rhombohedral KZn₂(BO₃)Cl₂ in R32, no. 155, B-site vacancy / HSE06 / (1+/2+) thermodynamic transition level above the valence band edge: 0.71 eV / (1+/2+) thermodynamic transition level below the conduction band edge: 4.88 eV / (0/1+) thermodynamic transition level above the valence band edge: 2.34 eV / (0/1+) thermodynamic transition level below the conduction band edge: 3.24 eV / (1-/0) thermodynamic transition level above the valence band edge: 2.41 eV / (1-/0) thermodynamic transition level below the conduction band edge: 3.18 eV
trigonal CaZn₂Sb₂ in P-3m1, no. 164, (10-12)-oriented surface, outermost layer half a layer of Ca, subsurface Zn / r²SCAN+rVV10 / scalar surface stress ½ Tr f (positive if tensile): 0.2 N/m
CaCuO2 in P4/mmm / r²SCAN / magnetic moment: 0.0 μB/atom
tetragonal AgCu₂PS₄ in I-42m, no. 121, S-site vacancy / DD-RSH-CAM / (2-/0) thermodynamic transition level above the valence band edge: 2.38 eV / (2-/0) thermodynamic transition level below the conduction band edge: 0.56 eV
monoclinic Sn₄Se₃S₂ in C2/m, no. 12, (101)-oriented surface, outermost layer Sn₄Se₃S₂, subsurface Sn₄Se₃S₂ / r²SCAN+rVV10 / scalar surface stress ½ Tr f (positive if tensile): 0.2 N/m
orthorhombic ScMnSi₂ in Pbam, no. 55, dilute Ga impurity / r²SCAN (remark: it replaces Si; with a chemical potential of -0.14 eV for the replaced atom) / heat of solution with respect to the pure elemental solute: 0.02 eV
tetragonal BaAgTeF in P4/nmm, no. 129, F interstitial, growth conditions giving the lowest defect formation energy / r²SCAN+rVV10 with HSE06 band edges / formation energy at the VBM for charge state +1: 1.99 eV
MnRhBi3 in Cmmm, (010) surface, ending in Bi over 2 Bi / r²SCAN+rVV10 / cleavage energy per unit area: 33.6 meV Å⁻² / scalar surface stress ½ Tr f (positive if tensile): 0.3 N/m
orthorhombic Au₂O₃ in Fdd2, no. 43, Cl at the O position, Wyckoff site 8a, x = 0, y = 0, z = 0.06 / r²SCAN with HSE06 band edges / emission linewidth at 300 K for hole capture by the 0 charge state: 0.21 eV
chalcopyrite CdSnAs₂, As-site vacancy / HSE06 / (0/1+) thermodynamic transition level above the valence band edge: 0.28 eV / (0/1+) thermodynamic transition level below the conduction band edge: 0.00 eV
rhombohedral SrMn(CO₃)₂ in R-3, no. 148, (10-14)-oriented surface, outermost layer O, subsurface O and SrMnC₂O₂ / r²SCAN+U / surface relaxation Δz of the outer O atoms (relative to the slab center, outward positive): -0.29 Å
orthorhombic KBePO₄ in Pna2₁, no. 33, K-site vacancy / r²SCAN with HSE06 band edges (remark: further charges may be stable) / number of unpaired electrons (q = 0): 1 / number of unpaired electrons (q = -1): 0.00